We ran PET-OMAD-S (machine-learned potential) on Y2Pd3ZnSi4 [#115] and found that its ΔEf is -0.88 eV/atom.

When MnRh2Pt6 [#12] (lattice parameters set to MnRh2Ni6 values) is calculated with HSE, the calculated VBM–CBM gap is 0.00 eV.

We ran WC on MgHgSn2As4 [#82] and found that its incompressibility is 53 GPa.

When Zr2InN [R3m] is calculated with PET-OMAD-S (machine-learned potential) (remark: without LO-TO splitting), the top zone-centre optical mode is 511 cm^-1.

We ran GGA-PBEsol on LiNbO3-type ZnGeO3 [R3c] (-1.6% biaxial strain in the (11-20) plane) and found that its median optical excitation energy is 9.140 eV, its strain energy Es is 6.233 meV atom⁻¹ and its avg. in-plane stress (+ = tension) is -6.425 GPa.

We ran DFT-LDA on Sb4Te3 [R-3m] (-4.5% uniaxial strain along [11-20]) (remark: doubtful: it relaxed to a cell whose proportions differ from the given one's by over 8%) and found that its strain energy Es is 10.94 meV atom⁻¹ and its uniaxial stress σ (positive in tension) is -2.510 GPa.

When Na2LaSbSe4 [P2/m] is calculated with PET-MAD-S 1.6 (machine-learned potential), the cell volume per atom is 27.3 Å^3/atom.

When Hg3Zn5S6Te2 [#156] (uniaxial [0001] strain of +1%, laterally clamped) is calculated with r²SCAN, the strain energy Es is 0.880 meV atom⁻¹ and the uniaxial stress σ (positive in tension) is 1.149 GPa.